Calculated properties

## alpha′-Ag3In, orientation-averaged, single crystal, diffuse surface scattering (p = 0)
r2SCAN with spin–orbit coupling + a Boltzmann size-effect model results
remark: not checked against measurements; its bulk resistivity comes from a calculation that missed its lab check
resistivity of a 5 nm wide square wire at 295 K: 24.3 μΩ·cm
resistivity of a 10 nm wide square wire at 295 K: 15.0 μΩ·cm
resistivity of a 20 nm wide square wire at 295 K: 10.3 μΩ·cm
resistivity of a 50 nm wide square wire at 295 K: 7.45 μΩ·cm

## two-atom system of uncharged He and Si in free space, pair energy minus the sum of the isolated-atom energies, lowest state found
scalar-relativistic r2SCAN results
remark: not checked against measurements
two-body interaction energy at 1.2 Å separation: 3.526 eV
two-body interaction energy at 1.3 Å separation: 2.340 eV
two-body interaction energy at 1.4 Å separation: 1.603 eV
two-body interaction energy at 1.5 Å separation: 1.131 eV
two-body interaction energy at 1.6 Å separation: 0.817 eV
two-body interaction energy at 1.8 Å separation: 0.444 eV

## a-Si3N4 with 4.3 NH2/nm² and 4.3 NH/nm², reaction N-H* + HfCl4 → N-HfCl3* + HCl at a full inhibitor layer of HCOOH (bound by HCOOH + NH2* → CHO2* + NH3; 4.3 per nm²), less one molecule per cell,, 1.16 nm² of surface per supercell
r2SCAN+rVV10 results
remark: one patch of a glass that a learned potential made; the slab has a lower form
Bader charge on the reacting N atom in the transition state: -1.71 e
Bader charge on the reacting H atom in the transition state: 0.41 e
Bader charge on the reacting Hf atom in the transition state: 2.50 e
Bader charge on the reacting Cl atom in the transition state: -0.56 e

## the reaction cyclo[C(CH3)(NCH3)N(CH3)SiH]* → SiHC(CH3)(NCH3)2* on Ir(111)
optB88-vdW//rev-vdW-DF2 results
remark: the same calculation in rev-vdW-DF2 missed its lab check; a bond is so stretched that an adsorbate may be little more than its pieces; only an estimate, as no saddle converged; a reactant or product has no intact minimum; further bonds break past the saddle
barrier height from the adsorbed reactant to the transition state: 1.29 eV

## Ru (0001), bare, bis(diethylamino)silane adsorbed, 1.57 nm² of surface per supercell
r2SCAN+rVV10 results
minimum H(molecule)–Ru(surface) distance: 1.98 Å
max. Δd/d0 of the molecule's C-H bonds on adsorption: 4 %
total Bader charge of the adsorbed molecule: 0.10 e

## amorphous In-Ga-Zn-O (In:Ga:Zn = 5:1:6), O atom (bonded to 2 In and 2 Zn; 2.76 Å from the defect) at an O vacancy holding two H (charge +2; as one H on metal and a hydroxyl; the missing O was bonded to 1 In, 1 Ga and 1 Zn; nearest metals Zn at 1.7 Å, Ga at 2.0 Å, In at 2.8 Å, Zn at 3.3 Å and Zn at 3.3 Å)
LAK on r2SCAN geometries results
remark: such values missed their lab check; a learned potential made the glass
¹⁷O quadrupole coupling C_Q (eQV_zz/h): 1.85 MHz

## amorphous InGaZnO4, O atom (neighbours Ga at 2.02 Å (which has 5 O), In at 2.06 Å (5 O), In at 2.12 Å (5 O), Zn at 2.40 Å (5 O); 2.55 Å from the defect) at an O vacancy holding two H (charge 0; as two H on metals; the missing O was bonded to 1 In, 1 Ga and 1 Zn; nearest metals Ga at 1.8 Å, Zn at 2.2 Å, In at 2.3 Å, Zn at 2.8 Å and Ga at 3.6 Å)
HSE06 on r2SCAN geometries results
remark: such values missed their lab check; a learned potential made the glass; includes a lasting rearrangement of the glass
¹⁷O quadrupole coupling C_Q (eQV_zz/h): 4.25 MHz
quadrupolar asymmetry: 0.12

## gaseous AlCl2(OCH2CF3), name: dichloro(2,2,2-trifluoroethoxo)aluminium
ωB97X-D3(BJ) results
Al Hirshfeld charge: 0.51 e
per-atom Cl Hirshfeld charge: -0.22 e
Hirshfeld charge on the 2,2,2-trifluoroethoxo ligand: -0.09 e

## (NH2 + H)/Si(100)-(2×1) (one pair per dimer, all NH2 on one side of the row), Hf atom (bonded to 4 Cl, and to 2 N of the surface) of intact adsorbed HfCl4, coverage 0.85 × 10¹⁴ cm⁻²
r2SCAN on r2SCAN+rVV10 geometries results
Bader effective charge of hafnium in the ground state: 2.42 e

## amorphous In-Ga-Zn-O (In:Ga:Zn = 4:1:1), O atom (bonded to 3 In and 1 Ga; 2.48 Å from the defect) at an O vacancy (charge 0; the missing O was bonded to 2 In and 2 Ga; nearest metals Ga at 1.5 Å, Ga at 1.7 Å, In at 2.3 Å, In at 2.4 Å and Ga at 3.4 Å)
r2SCAN results
remark: such values missed their lab check; a learned potential made the glass; the structure isn't a minimum in HSE06
¹⁷O quadrupole coupling C_Q (eQV_zz/h): 3.04 MHz
quadrupolar asymmetry: 0.56

## Si30C10O55H30 model of organosilicate glass (SiCOH) with a methyl-to-silicon ratio of 1:3, reaction Si-O + HF → Si-F + H-O of one molecule with one Si-O bond, attack at the Si of one SiO4 unit, 1.62 Å bond taken as typical, leaving O shared by 2 Si with a bridging angle of 132°
transition-state theory on r2SCAN+rVV10 results
remark: not checked against measurements; the glass is a bond-switching model; the highest of 2 saddles; no tunnelling or back reaction
log10 of the pre-exponential factor in s⁻¹ at 900 °C, including the zero-point contribution: 11.7

## uncharged 180° domain wall in an NbOI2-type monolayer of NbOI2, started within a pair of chains, two walls per 2 cells
r2SCAN+rVV10 results
remark: not checked against measurements; the wall may be at a saddle, and functionals differ widely
DW energy EDW (negative if the striped state is preferred): 0.53 meV/Å
ratio of the peak polar displacement between domain walls to that of the monodomain layer: 0.96